First-principles data

rev-vdW-DF2 run on bare (111)-oriented iridium surface, ordered monolayer of the thiol C11H24OS (R-SH → RS* + ½ H2, R = 11-hydroxyundecyl), areal density 4.49 nm⁻², 2-molecule supercell (remark: not checked against measurements) finished: bare-substrate work function = 5.78 eV
HSE06-D3(BJ)//r2SCAN+rVV10 run on Ge(111):H with one H per top Ge, etch step (*Ge)GeCl3 + H(g) → *Ge• + GeHCl3(g) (H• breaking the last Ge-Ge back bond), 1.25 nm^2 surface supercell (remark: not checked against measurements) finished: pre-reaction adsorption energy, negative for a bound state = -0.01 eV, reaction energy ΔE = E(separated products) − E(separated reactants), best site found = -0.35 eV
r2SCAN run on Pd2Si [P-62m], interstitial Sn (Sn_i) diffusion finished: q_Bader(Sn) at the transition state = 0.74 e, local magnetic moment on Sn in the transition state = 0 μB, V_rel (saddle point) = 32.4 Å3, minimum Sn-Pd distance at the transition state = 2.57 Å, minimum Sn-Si distance at the transition state = 2.80 Å
r2SCAN run on α-quartz O2Si [P3221], H–Zr complex (H_i–Zr_Si), minimum-energy configuration at every charge state (remark: not checked against measurements) finished: minimum principal component of the elastic dipole tensor, charge state +1, Fermi level at the valence band maximum (positive for expansion) = -1.5 eV, second-largest principal value of the elastic dipole tensor Pij at q = +1 with the Fermi level at the valence band edge (positive sign for expansion) = 4.8 eV, maximum principal elastic dipole, charge +1, EF − E_VBM = 0 (positive for expansion) = 9.5 eV
r2SCAN run on Ru [P63/mmc], B-O interstitial pair, pair at 4.85 Å in a cell of 96 lattice sites, no bridging host atoms, 6 Ru in the first shell of B, 4 in that of O finished: relaxation volume change ΔV_rel on pairing = -0.1 Å3, largest shift in position of any host atom = 0.39 Å, net Bader charge of boron = -0.04 e, shortest boron-ruthenium distance = 2.00 Å, net Bader charge of oxygen = -0.96 e, shortest oxygen-ruthenium distance = 1.88 Å
transition-state theory on r2SCAN+rVV10 run on Cl-terminated Si0.5Ge0.5(100)-(2×1) with one Cl per dimer atom, etch step (*Si)2(*SiCl)GeCl + HCl(g) → (*Si)(*SiCl)GeCl2 + *SiH (HCl breaking the Ge-Si back bond), central Ge with r(Ge–Cl) = 2.16 Å and r(Ge–Si) = 2.40, 2.41, 2.46 Å before reaction, scissile bond 2.41 Å, A_cell = 1.22 nm² (remark: this method missed its lab check on barriers; a lower path may exist; one random arrangement of the alloy) finished: log10 of the reaction rate per free site in s⁻¹ from the gas phase at 1 Torr and 25 °C = -25.4, log10 of the reaction rate per free site in s⁻¹ from the gas phase at 1 Torr and 250 °C = -13.2, log10 of the reaction rate per free site in s⁻¹ from the gas phase at 1 Torr and 600 °C = -6.6, decadic logarithm of the barrier-crossing rate constant in s⁻¹ from the adsorbed state at 25 °C = -19.2, decadic logarithm of the barrier-crossing rate constant in s⁻¹ from the adsorbed state at 250 °C = -6.2
HSE06 run on α-Al2O3 [R-3c], H–Zn complex (H_i–Zn_Al), minimum-energy configuration at every charge state (remark: not checked against measurements) finished: E(+/0) - E_VBM = 0.56 eV, pressure derivative of the (+1/0) level position above the valence-band maximum = -9 meV/GPa, shift per unit pressure of the (+1/0) trap depth measured from the conduction band edge, EC − ET = 60 meV/GPa
r2SCAN with HSE06 band edges run on ordered Ga0.75Al0.25P [P-43m], Ce-for-Al substitution (Ce_Al), ordered alloy, chemical potentials referenced to the elemental phases (remark: not checked against measurements) finished: energy of defect formation with the Fermi level at the gap centre = 1.10 eV, q minimizing the formation energy E_f(q) at EF = Eg/2 above the VBM = 0.00 e
harmonic transition-state theory on r2SCAN+rVV10//rev-vdW-DF2 run on HCOOH(a) → COOH(a) + H(a) on the Mo(321) surface with a preadsorbed chlorine density of 7.2 atoms/nm², cell cross-section 1.11 nm^2 (remark: the same calculation in rev-vdW-DF2 missed its lab check on clean surfaces' barriers; the layer rearranges into a higher form than its reference, and a lower one may exist; the barrier may be too high, as the path starts above the reactants' lowest state) finished: log10 of the forward rate coefficient in s⁻¹ at 200 °C = 6.1, log10 of the forward rate coefficient in s⁻¹ at 300 °C = 7.3, log10 of the forward rate coefficient in s⁻¹ at 400 °C = 8.1
r2SCAN molecular dynamics run on monoclinic-phase HfO2 (-111), bare, then loaded with HF at 0.8 per square nanometre, recoil ejection of HfF from the surface, outward-normal kick to the whole HfF group incl. shared ligands, 6 Hf-O and 1 F-Hf bonds to the surface, Hf 1.71 Å below the highest atom, 1.31 nm² cell, 0 K, one trajectory, 16.88 eV recoil, departing fragment = kicked atoms plus ligands that stayed on them, minus any that broke away (remark: may be off, as the trajectory didn't conserve energy well) finished: Δz_frag at t = 13.3 fs = 0.53 Å, Δz_frag at t = 26.8 fs = 1.01 Å, Δz_frag at t = 43.3 fs = 1.53 Å, Δz_frag at t = 62.8 fs = 2.03 Å, Δz_frag at t = 86.8 fs = 2.50 Å, Δz_frag at t = 119.8 fs = 3.02 Å
r2SCAN on HSE06 geometries run on bixbyite In2O3 [Ia-3], Ti–N complex (Ti_In–N_O), charge +1, spin 1/2, on the In site with 6 O at a mean 2.19 Å, about C1 symmetry, nucleus: In with 6 O at 2.11 to 2.27 Å, 4.18 Å from the atom with the most spin (remark: this charge is never the stable one) finished: NQCC of ¹¹⁵In = 133 MHz, Voronoi spin population of the atom = 0.000 electrons
PBEsol run on GaInO4Zn [R3m], Mn-for-In substitution (Mn_In), ordered approximant, q = +1 defect with 3 unpaired e⁻ (remark: its small supercell probably lowers the symmetry) finished: minimum principal value of the onsite force-constant tensor Φii of the manganese atom = 17.6 eV/Å², on-site force constant of Mn along the intermediate principal axis = 22.1 eV/Å², maximum principal value of the onsite force-constant tensor Φii of the manganese atom = 22.1 eV/Å²
r2SCAN run on Ga_As near the HfO2/GaAs(110) interface, d = 5.2 Å from interface 1 on the GaAs side, upper GaAs (110) face contacting HfO2, 4×Ga coordination (remark: one site in one model; one charge is only metastable; its depth differs with its charge; the same calculation in HSE06 missed its lab check) finished: +2/+1 trap level above the GaAs valence band edge = -0.35 eV
r2SCAN run on N_O near the a-SiO2/a-InGaZnO4 interface (model 2), 3.5 Å from interface 1 on the amorphous InGaZnO4 side (remark: one site in one model; shallow levels aren't counted; includes a wider rearrangement of the stack) finished: most stable defect charge state with the Fermi energy at the amorphous InGaZnO4 valence-band edge = 5 e
LAK on r2SCAN geometries run on amorphous GaZnO_x (Ga/Zn = 1/5), Ga atom (bonded to 4 O at 1.82 to 1.88 Å) (the higher in coupling of 2 such), pristine structure from quench run 7 (remark: such values missed their lab check; a learned potential made the glass) finished: quadrupole interaction constant C_Q of the ⁷¹Ga nucleus = 13.4 MHz
r2SCAN with semicore states run on amorphous InGaO_x (In/Ga = 1/5), Ga atom (bonded to 5 O at 1.82 to 2.11 Å), pristine structure from quench run 5 (remark: such values missed their lab check; a learned potential made the glass; the sign means little, as η is near 1) finished: quadrupole interaction constant C_Q of the ⁷¹Ga nucleus = -21.6 MHz
rev-vdW-DF2 run on layer of atomic H on the (111) facet of Pt, 10.6 hydrogen atoms per square nanometer (remark: this method missed its lab check on pure metals) finished: integral adsorption energy per H atom relative to ½ H2(g), negative if exothermic = -0.43 eV
LAK on r2SCAN geometries run on amorphous InZnO_x (In/Zn = 1/3), O atom (bonded to 2 In and 2 Zn; 2.61 Å from the defect) at interstitial H (charge -1; as a hydroxyl; nearest metals Zn at 2.4 Å, Zn at 2.7 Å, Zn at 2.7 Å, In at 2.8 Å and In at 2.9 Å) (remark: such values missed their lab check; a learned potential made the glass; it may ionize in a larger cell; metals trap two of the electrons, and in HSE06 such forms are almost never as stable as charge +1; includes a lasting rearrangement of the glass) finished: nuclear quadrupole coupling constant C_Q of ¹⁷O = 2.62 MHz
r2SCAN on HSE06 geometries run on B1 MgO, vacancy–Sc complex (V_Mg–Sc_Mg), charge +2, spin 3/2, about C2v symmetry, nucleus: O with 5 Mg at 2.13 to 2.23 Å, with the most spin, mean of 2 alike (remark: in a test radical the isotropic part was over 25% off the all-electron value) finished: isotropic part of the ¹⁷O hyperfine tensor = -25.4 MHz, uniaxial hyperfine constant b of the oxygen-17 nucleus (A∥ = a + 2b) = -30.0 MHz
r2SCAN+rVV10 run on phosphosilicate glass (P/Si molar ratio 0.125, simulated as Si32P4O74), reaction Si-O + CH3OH → Si-OCH3 + H-O of one molecule with one Si-O bond, one representative site, d(Si–O) = 1.61 Å, ∠Si–O–Si = 132°, attacked Si bound to 4 O, leaving O to 2 Si (remark: not checked against measurements; the glass is a bond-switching model) finished: pre-reactive complex energy relative to the separated reactants (free molecule and empty glass) = -0.64 eV
LAK on r2SCAN geometries run on amorphous Ga-Zn oxide (Ga:Zn = 1:1), H atom (of a hydroxyl; nearest O at 0.986 and 1.77 Å; its O has Ga at 1.86 Å (which has 4 O), Zn at 2.02 Å (4 O)) at interstitial H (charge +1; as a hydroxyl; nearest metals Ga at 2.3 Å, Ga at 2.3 Å, Zn at 2.4 Å, Ga at 2.7 Å and Zn at 3.0 Å) (remark: such values missed their lab check, which had only other elements; a learned potential made the glass; includes a lasting rearrangement of the glass) finished: ²H quadrupole coupling constant C_Q = 0.222 MHz, asymmetry parameter η of the electric field gradient tensor = 0.12
ωB97M-V/SMD//B3LYP-D4 run on first transition state in the aqueous cleavage of the Si-O bond of Si(OSiH3)(OH)F-OSiH3 (a cluster model of SiO2) by HO2⁻ (keeping its O-O bond), 3 further explicit waters, etchant at 1 mol/L, associative path; at this point: Si-O forms finished: Si-O Wiberg bond order (bond to the leaving group) = 0.71, IAO partial charge of the central Si = 1.96 e, IAO-derived partial atomic charge on the O being displaced = -1.02 e, Wiberg bond index of the forming Si–O bond = 0.17
r2SCAN+rVV10 run on (0001) face of wurtzite-structure ZnO after hydroxylation, carrying 5.6 OH bridges per nm², surface O atom (bonded to H and 2 Zn; accepting an H bond from O; 0.3 Å above the adsorbate-free surface's top heavy atom) beside reacted HCl (split into Cl (on Zn) and H (on O)), coverage 0.92 × 10¹⁴ cm⁻² (remark: the slab has an unscreened polarization field; other products may be lower) finished: length of the O–H bond = 0.96 Å, shortest O–Zn bond = 2.03 Å, d_max(O–Zn) = 2.24 Å, acceptor···H separation in the H bond accepted from O–H = 1.62 Å
r2SCAN run on amorphous In-Ga-Zn oxide (In:Ga:Zn = 2:1:2), In atom (with a share of the trapped electrons; neighbours O at 2.20, 2.21, 2.28, 2.36 and 2.38 Å; nearest metal In at 2.85 Å; 2.12 Å from the defect) at an O vacancy holding one H (charge -1; as H on metal; the missing O was bonded to 2 In and 2 Zn; nearest metals In at 2.0 Å, Zn at 2.0 Å, In at 2.1 Å, Zn at 2.3 Å and Ga at 3.4 Å) (remark: such values missed their lab check, which had only other elements; a learned potential made the glass; it may ionize in a larger cell; metals trap two of the electrons, and in HSE06 such forms are almost never as stable as charge +1) finished: QCC C_Q for In-115 = -246 MHz, asymmetry parameter η of the electric field gradient tensor = 0.79